Simulation summary

initially bare Si(100), with buckled dimers (p(2×2)), after adsorbing 8.5 Cl per nm², 1.18 nm² cell by r²SCAN+rVV10 (remark: a rebuilt layer, which a real surface needn't reach) -> Bader charge before modification (mean), lifted surface Si bonded to 3 added Cl -0.36 e, ⟨q_Bader⟩ after modification, lifted surface Si bonded to 3 added Cl 2.14 e
fluorinated α-Al2O3(0001) [15.3 bridging F nm⁻², 4.4 O nm⁻² → 2 F each], 1.37 nm² surface cell by r²SCAN+rVV10 (remark: a rebuilt layer, which a real surface needn't reach) -> Bader charge before modification (mean), lifted surface Al bonded to 2 added F 2.62 e, ⟨q_Bader⟩ after modification, lifted surface Al bonded to 2 added F 2.64 e, mean length of the intact back bonds to F before the modification (lifted surface Al bonded to 2 F of the added atoms) 1.757 Å, mean length of the intact back bonds to F after the modification (lifted surface Al bonded to 2 F of the added atoms) 1.791 Å
hydroxylated anatase TiO2(001), with 4.7 terminal OH per nm², after adsorbing 3.1 HCl per nm², 1.28 nm² cell by r²SCAN+rVV10 -> mean Bader charge before modification of surface O bonded to 1 H of the added atoms -1.12 e, mean net atomic charge (Bader) after modification, surface O with 1 added H neighbours -1.24 e, mean O–Ti back-bond length before modification, for back bonds that stay intact, surface O bonded to 1 of the added H 1.809 Å, final mean length of surviving O–Ti back bonds at surface O coordinated by 1 added H 2.043 Å
initially bare monoclinic HfO2(-111), after adsorbing 3.1 HCl per nm², 1.31 nm² cell by r²SCAN+rVV10 (remark: a rebuilt layer, which a real surface needn't reach) -> mean Bader charge before modification of surface Hf bonded to 1 Cl of the added atoms 2.69 e, mean net atomic charge (Bader) after modification, surface Hf with 1 added Cl neighbours 2.70 e, mean Hf–O back-bond length before modification, for back bonds that stay intact, surface Hf bonded to 1 of the added Cl 2.115 Å, final mean length of surviving Hf–O back bonds at surface Hf coordinated by 1 added Cl 2.129 Å
a rearranged form of fluorinated wurtzite ZnO(10-10), with F, after replacing 0.7 O per nm² by 2 F each, 1.34 nm² cell by r²SCAN+rVV10 (remark: a rebuilt layer, which a real surface needn't reach) -> mean Bader charge before modification of surface Zn bonded to 1 F of the added atoms 1.35 e, mean net atomic charge (Bader) after modification, surface Zn with 1 added F neighbours 1.40 e, mean bond length before surface modification of the Zn–F and Zn–O backbonds that stay unbroken (surface Zn that binds 1 of the added F atoms) 2.017 Å, bond distance averaged over the intact back bonds from surface Zn carrying 1 added F to its F and O neighbors, after modification 2.019 Å
HF/β-Si3N4(0001) (adsorbed amount 5.3 nm⁻², surface groups before adsorption: 6.0 F/nm² and 6.0 NH/nm²), 1.50 nm² surface cell by r²SCAN+rVV10 (remark: a rebuilt layer, which a real surface needn't reach) -> mean Bader charge before modification of surface N bonded to 1 H of the added atoms -2.42 e, mean net atomic charge (Bader) after modification, surface N with 1 added H neighbours -2.04 e, mean N–Si back-bond length before modification, for back bonds that stay intact, surface N bonded to 1 of the added H 1.728 Å, final mean length of surviving N–Si back bonds at surface N coordinated by 1 added H 1.687 Å